- MoCo2B4 (space group Immm), (010) top surface, current in that plane and perpendicular to [100], single crystal with fully diffuse surfaces: r2SCAN + a Boltzmann size-effect model (remark: not checked against measurements; its bulk resistivity comes from a calculation that missed its lab check) 295 K resistivity of a 5 nm-thick film 40.2 μΩ·cm, 295 K resistivity of a 10 nm-thick film 28.2 μΩ·cm, 295 K resistivity of a 20 nm-thick film 21.7 μΩ·cm
- C14 Os₂Y, (11-20) surface orientation, [0001] transport direction, no grain boundaries, purely diffuse surface scattering: PBEsol + a Boltzmann size-effect model (remark: not checked against measurements; its bulk resistivity comes from a calculation that missed its lab check; the phonons aren't converged; the lattice has imaginary phonons at 295 K in one or more functionals; the mean free path is too short for Boltzmann transport to be reliable) 295 K resistivity of a 5 nm-thick film 51.8 μΩ·cm, 295 K resistivity of a 10 nm-thick film 49.7 μΩ·cm, 295 K resistivity of a 20 nm-thick film 48.7 μΩ·cm